DFT results

[DFT (LDA)] SrAg6As2 (P4/mmm, #123) (remark: doubtful: it includes the strain energy of another functional's geometry): E_f = -0.23 eV atom⁻¹